rearranged form of fluorinated wurtzite ZnO(10-10), with F, recoil ejection of O from the surface, single recoil event of 7.284 eV, O knocked outward at 0° to the surface normal, starting 1.73 Å below the highest atom, 3 O-Zn bonds to the substrate, 1.34 nm² supercell at 0 K
functional: r2SCAN molecular dynamics
magnetic moment from the spin density inside the O's atomic spheres at a simulation time of 5.88 fs: 0.00 μB
magnetic moment from the spin density inside the O's atomic spheres at a simulation time of 12.64 fs: 0.00 μB
magnetic moment from the spin density inside the O's atomic spheres at a simulation time of 20.09 fs: 0.47 μB
magnetic moment from the spin density inside the O's atomic spheres at a simulation time of 32.65 fs: 1.29 μB
magnetic moment from the spin density inside the O's atomic spheres at a simulation time of 49 fs: 1.43 μB
magnetic moment from the spin density inside the O's atomic spheres at a simulation time of 70 fs: 1.54 μB